Calculated properties

LiSmW2O8 (lithium samarium double tungstate) (space group I-4, no. 82), (110) slab | r²SCAN | surface formation energy 0.8 J/m²
CaLaMgO6Ta (space group Pc, no. 7), (010) slab | r²SCAN | surface formation energy 1.4 J/m²
As16Cd3In8OsSn4 (space group I-4m2, no. 119), (100) slab | r2SCAN+rVV10 | surface formation energy 0.7 J/m²
Cu3Li3Pd (space group P63/m, no. 176), (10-10) slab | r²SCAN | surface formation energy 0.8 J/m²
Ag2GaBO4 (space group I-4), (101) surface | r²SCAN | surface formation energy 0.6 J/m²
Li2BaPt3 (space group P6/mmm), (11-21) surface | r²SCAN | surface formation energy 1.1 J/m²
La4O9Ra3 (space group Cc, no. 9), (11-1) slab | r²SCAN | surface formation energy 0.7 J/m²
Al12N24PrSc11 (space group Pm, no. 6), (10-1) slab | r²SCAN | surface formation energy 1.8 J/m²
CaHf4O12Sr3 (space group P4/mmm, no. 123), (101) slab | r²SCAN (remark: perhaps lowered by a distortion) | surface formation energy 1.3 J/m²
Nb5Ge (space group Cmmm), (100) surface | LDA | surface formation energy 2.4 J/m²
Ag7Ba8F8InTe8 (space group I-4m2, no. 119), (103) slab | r2SCAN+rVV10 | surface formation energy 0.6 J/m²
Ca3Ni4O32S8Sr (space group C2, no. 5), (001) slab | r²SCAN | surface formation energy 0.6 J/m²
Ag5S6Sr2Y (space group C2/m, no. 12), (31-1) slab | r²SCAN | surface formation energy 0.5 J/m²
Pd4Y2Zn3 (space group Cmce, no. 64), (010) slab | r²SCAN | surface formation energy 1.3 J/m²
S2Sc4Se (space group Cmcm, no. 63), (012) slab | r2SCAN+rVV10 | surface formation energy 1.1 J/m²
TiNb2O7 (titanium niobate) (space group Cm, no. 8), (001) slab | r²SCAN | surface formation energy 0.7 J/m²
InLa3N (space group Cmcm, no. 63), (011) slab | r²SCAN | surface formation energy 0.8 J/m²
O16Sn7Ti (space group Immm, no. 71), (010) slab | r²SCAN | surface formation energy 1.2 J/m²
Ba2Li3N4Ta (space group C2/c, no. 15), (11-1) slab | r²SCAN (remark: perhaps lowered by a distortion) | surface formation energy 0.8 J/m²
SZr3 (space group P42/n, no. 86), (001) slab | r²SCAN | surface formation energy 1.7 J/m²
TaZn3 (space group Pm-3m, no. 221), (221) slab | r²SCAN | surface formation energy 2.3 J/m²
V5Si3 (pentavanadium trisilicide) (space group I4/mcm, no. 140), (110) slab | r²SCAN | surface formation energy 2.7 J/m²
In2NSr6 (space group Fm-3m, no. 225), (331) slab | r²SCAN | surface formation energy 0.6 J/m²
Pd9Ti2Tm (space group P4/mmm, no. 123), (112) slab | r²SCAN | surface formation energy 1.9 J/m²